First-principles data

Compound  Symmetry  Method  Remark  Highest zone-center phonon [cm-1]
CrO(OH)  R3m  r²SCAN+U+rVV10  without LO-TO splitting  1973
Gd7O12  R-3  r²SCAN  without LO-TO splitting  525
FeTaO$_4$  Pbcn  r²SCAN+U  without LO-TO splitting  873
CaZn$_2$WN$_4$  Pmn2$_1$  r²SCAN  without LO-TO splitting  911
AlAsO$_4$  Cmmm  r²SCAN  without LO-TO splitting  855
AgInP$_2$Se$_6$  P-31c  r²SCAN+rVV10  without LO-TO splitting  457
BaSb$_2$B$_4$O$_{12}$  C2/c  r²SCAN  without LO-TO splitting  1404
C6H12Cl2GeSe2  Cmc21  r²SCAN+rVV10  without LO-TO splitting  3107